DFT results

Crystal; Symmetry; Method; Result
EuCu2SiS4; I-42m; DFT (r2SCAN); "S 3p orbital occupancy per atom 4.7; sulfur 3p band centre (filled states only, valence band top at zero) -4.98 eV"
GaIn3La12; No. 123; DFT (r2SCAN); "La 5d orbital occupancy per atom 2.3; centroid of the occupied La 5d PDOS (EF = 0) -1.05 eV; La 4f orbital occupancy per atom 0.1; centroid of the occupied La 4f PDOS (EF = 0) -0.75 eV; In 5s orbital occupancy per atom 1.2; centroid of the occupied In 5s PDOS (EF = 0) -5.16 eV"